Calculations on the (100) surface of Pu2Ni2Sn (P4/mbm) (7.0 Å film) with LDA (remark: not the ground state) yield a magnetic moment per atom of 2.1 μ_B/atom. Calculations on the (100) surface plane of cadmium mercury zinc selenide CdHg2Zn2Se5 (Imm2, No. 44) (4.2 Å film) with r2SCAN yield an E_surf of 0.2 J/m^2.